Calculated properties

## Na2Sn3Te6 (C2/m)
r²SCAN+rVV10 results
L* value: 64
a*: -1
b* (CIELAB color): -3
C* value in CIELAB color space: 3

## Nd2Mn3Cu9P7 (P-6)
DFT (r2SCAN) results
interband ε2 at 3 eV: 15
interband ε2 at 5 eV: 8.4

## Pd4Pt2Zn (C2/m)
DFT (r2SCAN) results
single-crystal elastic constant C46: 3.1 GPa

## K2Pb2Te2S (C2/m)
r²SCAN+rVV10 results
VBM-referenced center of mass of the occupied Te 5s partial DOS: -10.69 eV
occupation n_5p per Te atom: 4.6
VBM-referenced center of mass of the occupied Te 5p partial DOS: -2.05 eV
occupation n_3p per S atom: 5.0
VBM-referenced center of mass of the occupied S 3p partial DOS: -1.99 eV

## SrCuF6 (P-1)
DFT (r2SCAN) results
single-crystal elastic constant C45: -3.2 GPa
single-crystal elastic constant C46: -5.8 GPa
single-crystal elastic constant C56: 12.8 GPa

## CeNi9Ge4 (I4/mcm)
DFT (r2SCAN) results
occupation n_4s per Ge atom: 1.4
occupied Ge 4s band centre relative to EF: -9.72 eV
occupation n_4p per Ge atom: 3.1
occupied Ge 4p band centre relative to EF: -4.39 eV

## Ni2IrAu (P4/mmm)
DFT (r2SCAN) results
interband ε2 at 3 eV: 13
interband ε2 at 5 eV: 5.3

## Tl3Ho2TmSe6 (C2/m)
r²SCAN+rVV10 results
me*: 0.82 m₀